compound, case, theory, remark, +1/0 trap level above the silicon valence band edge [eV], E_CBM(Si) − ε(+1/0) [eV], defect level (+1/0) above EV of a-SiO2 [eV], depth of the (+1/0) defect level below the conduction band edge of amorphous SiO2 [eV]
SiO2 on Si(001) under 1.5% biaxial tension, "Si dangling bond (backed by three Si, a centre of the Pb family) near the interface, 0.9 Å into the Si from interface 1", HSE, one site in one model; one charge is only metastable; this method failed its lab check, -0.10, 0.98, 3.41, 4.06